First-principles data

crystal, space group, system, method, result
monoclinic VZrSe4, "Pc, monoclinic", -, MACE-MPA-0 (machine-learned potential), ΔHf -0.8 eV per atom
trigonal ordered Mg0.5Zn0.5O (11-20) surface, "P3m1, trigonal", 4.9 Å thick film, PBE, average distance from each atom to its closest neighbor 1.926 Å; slab thickness between the outermost nuclei 3.324 Å; shortest interatomic contact 1.887 Å